{"compound": "C6N6O3", "space_group": "P2_1, no. 4", "method": "HISS", "calculated minimum direct energy gap [eV]": 4.327}
{"compound": "Cu6Si2O7", "space_group": "C2/m", "method": "LDA+U", "calculated minimum direct energy gap [eV]": 0.591}
{"compound": "Sn2SeTe", "space_group": "Cm, no. 8", "system": "+1% uniaxial strain along [100], other dimensions held", "method": "hybrid DFT (HSE06)", "calculated minimum direct energy gap [eV]": 1.069}
{"compound": "MgZn5Se4Te2", "space_group": "P31m, no. 157", "method": "r2SCANh", "calculated minimum direct energy gap [eV]": 2.348}
{"compound": "Ca2ZnSO6", "space_group": "R-3, no. 148", "method": "DD-RSH-CAM", "calculated minimum direct energy gap [eV]": 5.428}
{"compound": "Ba4CdO5", "space_group": "I4/m, no. 87", "system": "on the lattice of Ba4SrO5", "method": "B3LYP+SOC", "calculated minimum direct energy gap [eV]": 3.597}
{"compound": "C3H3N7S3", "space_group": "P-1", "system": "at 1.5 GPa", "method": "HISS", "calculated minimum direct energy gap [eV]": 1.851}
{"compound": "Zn2SiS4", "space_group": "I-42d, no. 122", "method": "sX-LDA", "calculated minimum direct energy gap [eV]": 3.057}